Computed values

Ta3V7Si6 [P-62m], (10-10) surface / DFT (r2SCAN) / surface energy γ 2.5 J/m²